## AlN (aluminum nitride), scandium-vacancy pair (Sc_Al–V_N), charge +1, atom: Al with 3 N at 1.85 to 1.88 Å, 1.9 Å from the defect
r2SCAN results
remark: leaves out electrons in basins with no nucleus
ground-state partial charge on aluminum from Bader analysis: 1.89 e
Al Bader charge variation ΔQ with respect to the perfect lattice: -0.51 e